gaseous PhCN, name: benzonitrile | ωB97X-D3(BJ) | Hirshfeld charge on N: -0.24 e | lowest Hirshfeld net atomic charge for carbon with no bonded hydrogen neighbour: 0.01 e | highest Hirshfeld atomic charge of any C without C–H bonds: 0.08 e | minimum Hirshfeld charge on a single CH group: 0.02 e | Hirshfeld charge of the most positive CH group: 0.04 e
gaseous NF2Cl⁻, doublet, in loosely held pieces, anion of: chlorodifluoroamine | ωB97X-D3(BJ) | Hirshfeld charge on N: 0.02 e | Hirshfeld (stockholder) charge of each F atom: -0.08 e | Hirshfeld charge on Cl: -0.87 e | Hirshfeld spin population on the N atom: 0.74 | Hirshfeld spin population on each F atom: 0.10 | Hirshfeld spin population on the Cl atom: 0.07
gaseous NEt2⁺, singlet, rearranged, cation of: diethylaminyl radical | ωB97X-D3(BJ) | Hirshfeld charge on N: 0.01 e
gaseous NEtMe⁺, singlet, rearranged, cation of: ethylmethylaminyl radical | ωB97X-D3(BJ) | Hirshfeld charge on N: -0.01 e